Calculated properties

compound & symmetry & system & functional & remark & result \\
\hline
substitutional fluorine impurity (F_O) in low-density (5.53 g cm⁻³) amorphous InGaZnO$_4$ & - & charge -1, as a fluoride ion, with two electrons trapped near it, with F bonded to Ga at 1.98 Å, Zn at 2.07 Å, Zn at 2.43 Å & DFT-r2SCAN & a learned potential made the glass; in a larger cell the conduction band may take its electrons & highest harmonic wavenumber of the defect's atoms, with the host held 325 cm-1; Bader charge of that F -0.80 e \\
β-Si$_3$N$_4$ & P6$_3$/m & $\mathrm{C_{Si}}$–$\mathrm{H_{i}}$ pair, charge 0, spin 1/2, about Cs symmetry, nucleus: N with 1 C at 1.44 Å and 2 Si at 1.77 Å, 1.44 Å from the atom with the most spin & DFT-HSE06 & this charge is never the stable one & principal ¹⁴N hyperfine value (smallest in size) -6.43 MHz; principal ¹⁴N hyperfine value (middle in size) -6.64 MHz; principal ¹⁴N hyperfine value (largest in size) 6.80 MHz; core-polarization part of the isotropic ¹⁴N hyperfine coupling -3.38 MHz \\
bare W(110) surface & - & reaction MoCl5 → MoCl4* + Cl* at a full inhibitor layer of trimethoxy(propyl)silane (bound by Si(nPr)(OMe)3 → SiC5H13O2* + CH2O* + ½ H2; 2.0 per nm²), simulation cell cross-section 1.48 nm² & rev-vdW-DF2//r²SCAN+rVV10 & not checked against measurements; the reference layer relaxed to a lower form & reaction energy (from the separated reactants to the adsorbed products) -1.90 eV \\
formation of the GaFBr⁺/Br⁻ ion pair in electron collisions with free GaFBr$_2$ molecules & - & - & ωB97M-V//ωB97X-D3(BJ) & not checked against measurements & thermochemical threshold energy at 0 K 8.62 eV \\
one H2 molecule on free-standing pristine monolayer InSe & - & physisorbed configuration & r²SCAN+rVV10 & - & distance of its centre of mass from the sheet's mid-plane 5.65 Å; acute angle between the molecule's axis and the sheet's normal 77 degrees; Bader charge of the molecule 0.00 e; shortest distance from the molecule's H to the sheet's Se 3.47 Å; H-H bond length in the molecule 0.743 Å; largest displacement of an atom of the sheet 0.01 Å \\
reaction AlH(hfac)* → Al(hfac)* + H* on Ir(111) & - & hfac: hexafluoroacetylacetonate & rev-vdW-DF2 & the barrier may be far too high, as the path may not begin at the reactant's lowest pose & Al-H distance in the transition state (breaking bond) 2.49 Å; magnitude of the transition state's imaginary frequency (rigid slab) 314 cm-1; net Bader charge on the adsorbate in the transition state 0.38 e; zero-point correction to the forward barrier -0.04 eV \\
gaseous MoMe(CO)2⁺ & - & triplet, cation of: dicarbonyl(methyl)molybdenum & ωB97X-D3(BJ) & - & zero-point energy 1.378 eV \\
gas-phase reaction Al(OAc)3 → Al(OAc)2 + OAc & - & - & PBE0-D3(BJ) & - & Al-O distance to the leaving ligand in the reactant 1.918 Å; total Wiberg-Mayer bond order to the leaving ligand 0.76; Bader charge on the leaving ligand in the reactant -0.85 e; electronic dissociation energy to unrelaxed fragments 580 kJ/mol \\
gaseous BCl2(OtBu) & - & name: (tert-butoxy)dichloroborane & ωB97X-D3(BJ) & - & B-Cl distance (center to ligand) 1.770 Å; B-O distance 1.327 Å; Cl-B-Cl angle 117 degrees; smallest Cl-B-O angle 118 degrees; largest Cl-B-O angle 126 degrees \\
amorphous HfO$_2$ with 6.7 OH per 100 Å² of surface & - & reaction O-H* + SiMe3(NEt2) → O-SiMe3* + HNEt2 (SiMe3(NEt2) = (diethylamino)trimethylsilane), 1.19 nm² supercell, gas pressure 10 Pa & transition-state theory on ωB97M-V//r²SCAN+rVV10 & r2SCAN+rVV10 missed its lab check on sticking probabilities; one patch of a glass that a learned potential made; the saddle covers only part of the step & Arrhenius activation energy of the reaction from the adsorbed state (250 °C) 0.87 eV; log10 of the rate constant of the reaction from the adsorbed state in s⁻¹ (250 °C) 2.6; log10 of the reverse rate constant in s⁻¹ (250 °C) -1.2; log10 of the reaction probability per collision (250 °C) -6.5 \\
amorphous Al$_2$O$_3$ with 7.2 OH per 100 Å² of surface & - & reaction [C5H7O2]* + Mo(CO)6 → [C5H7O2]Mo(CO)5* + CO at a full inhibitor layer of acetylacetone (enol) (bound by Hacac + OH* → C5H7O2* + H2O; 3.6 per nm²), less one molecule per cell,, 1.11 nm² supercell, gas pressure 10 Pa & transition-state theory on ωB97M-V//r²SCAN+rVV10 & not checked against measurements; one patch of a glass that a learned potential made; the slab has a lower form; with estimated vibrations & log10 of the net rate per site in s⁻¹, ignoring competing reactions (150 °C) -9.0; log10 of the net rate per site in s⁻¹, ignoring competing reactions (250 °C) -7.1; log10 of the net rate per site in s⁻¹, ignoring competing reactions (350 °C) -5.9 \\
unsupported (111) nanosheet comprising 5 cationic layers of orthorhombic Pca21-ZrO$_2$ & - & bulk polarization along c, N in place of O on the positive termination and H⁺ bound to the negative one, 1 of each per 46 Å² cell & r²SCAN on r²SCAN+rVV10 geometries & not checked against measurements; sensitive to the arrangement of H & vacuum level at the polarization's positive face minus that at its negative face 0.41 eV \\
product complex of the gas-phase oxygen transfer CoCp(CO) + N2O → CoOCp(CO) + N2 & - & total spin 1 & ωB97X-D3(BJ) & - & entropy at 298 K and 1 bar relative to the separated reactants -102.7 J/(mol K); total Hirshfeld charge on the first reactant's atoms 0.29 e; net spin population on the first reactant's atoms 1.10 \\
amorphous SiO$_2$ with 4.1 OH per 100 Å² of surface & - & reaction [C2H3O2]* + HfCp2Me2 → Me* + [C2H3O2]Hf(C5H5)2Me (HfCp2Me2 = bis(cyclopentadienyl)dimethylhafnium) at a full inhibitor layer of acetic acid (bound by AcOH + OH* → C2H3O2* + H2O; 3.4 per nm²), simulation cell cross-section 1.45 nm² & r²SCAN+rVV10 & an unconfirmed saddle; one patch of a glass that a learned potential made; the slab has a lower form & reacting Hf-O distance at the transition state 4.66 Å; reacting C-Si distance at the transition state 2.24 Å; reacting Hf-C distance at the transition state 2.30 Å; reacting O-Si distance at the transition state 1.72 Å \\
c-Si & - & $\mathrm{Ir_{Si}}$, lowest-energy configuration for each charge state & DFT-HSE06 & - & relaxation volume (charge +1, Fermi level at the valence band top) -2.6 Å³; relaxation volume (charge +1, Fermi level at the conduction band bottom) -5.4 Å³; slope of the formation energy with tensile biaxial strain in the (001) plane (charge +1, Fermi level at the valence band top) 20 meV/%; slope of the formation energy with tensile strain under uniaxial stress along [110] (charge +1, Fermi level at the valence band top) 9 meV/% \\
c-BN & - & $\mathrm{Li_{i}}$, q = +1, defect density 1×10²⁰ cm⁻³, RTA at 300 K, without phonon-carrier scattering & PBEsol (partly with r²SCAN force constants) + T-matrix and Boltzmann transport & the same calculation in r2SCAN missed its lab check on dopants that give free carriers; the defect's scattering is probably a little low & phonon frequency (below which 50% of the heat is carried) 8.8 THz; phonon mean free path (below which 50% of the heat is carried) 390 nm \\